Calculated properties

calcium disilicide (space group R$\bar{3}$m), Vac$_{Si}$ center, multiplicity 6, site-symmetry group 3m, ground-state configuration from the search
functional: PBEsol + dilute-defect thermodynamics with r2SCAN vibrations
remark: the same calculation in r2SCAN missed its lab check on diffusion in compounds
log10 of the equilibrium concentration per lattice site at 400 °C (stoichiometric crystal): -7.2
log10 of the equilibrium concentration per lattice site at 400 °C (0.2 at.% excess Ca): -2.2
log10 of the equilibrium concentration per lattice site at 400 °C (0.2 at.% excess Si): -9.0

aqueous cleavage of the Si-N bond of Si(OH)3-NHSiH3 (a cluster model of silicon nitride) by water (helped by acetic acid), associative pathway, 3 additional explicit waters, etchant concentration 1 mol/L
functional: PBE0-D3(BJ)/SMD//B3LYP-D4
remark: this method missed its lab check
Gibbs energy of the reactant complex relative to the separated reactants (25 °C): 5.6 kJ/mol
Gibbs energy of the first transition state relative to the separated reactants (Si-O forms, 25 °C): 46.6 kJ/mol
Gibbs energy of the first intermediate relative to the separated reactants (adduct, 25 °C): 24.9 kJ/mol
Gibbs energy of the second intermediate relative to the separated reactants (adduct, 25 °C): 22.1 kJ/mol
Gibbs energy of the third transition state relative to the separated reactants (Si-N breaks, 25 °C): 27.3 kJ/mol
Gibbs energy of the product complex relative to the separated reactants (25 °C): -32.2 kJ/mol